r2SCAN gives Sr<sub>2</sub>CaPuO<sub>6</sub> [No. 14] a sizes of spin moments (with spin-orbit coupling, Pu) of 0.02 μB and a net spin moment (with spin-orbit coupling) of 0.01 μB per formula unit.
r2SCAN gives NaTlIrF<sub>6</sub> [No. 163] a sizes of spin moments (with spin-orbit coupling, Ir) of 0.09 μB and a net spin moment (with spin-orbit coupling) of 0.20 μB per formula unit.
r2SCAN predicts that CaIrO<sub>4</sub> [No. 4] has a sizes of spin moments (with spin-orbit coupling, Ir) of 0.73 μB.
r2SCAN predicts that TlAgIrF6 [C2] has a sizes of spin moments (with spin-orbit coupling, Ir) of 0.05 μB and a net spin moment (with spin-orbit coupling) of 0.08 μB per formula unit.
r²SCAN+rVV10 gives K<sub>2</sub>AgPu<sub>2</sub>S<sub>6</sub> [No. 12] a sizes of spin moments (with spin-orbit coupling, Ag) of 0.20 μB.
r2SCAN predicts that VFeSb [No. 164] has a sizes of spin moments (with spin-orbit coupling, Fe) of 2.30 μB and a net spin moment (with spin-orbit coupling) of 0.97 μB per formula unit.
r2SCAN gives Ba2LaCo2TaO8 [P4/mmm] a sizes of spin moments (with spin-orbit coupling, Co) of 2.36 μB.
r2SCAN gives LaIrO<sub>5</sub> [No. 2] a sizes of spin moments (with spin-orbit coupling, Ir) of 0.50 μB.